1. gas-phase dissociative electron attachment e⁻ + GaMe2(NEtMe) → GaMe2⁻ + NEtMe: ωB97M-V//ωB97X-D3(BJ) (remark: not checked against measurements) thermochemical threshold energy at 0 K 2.39 eV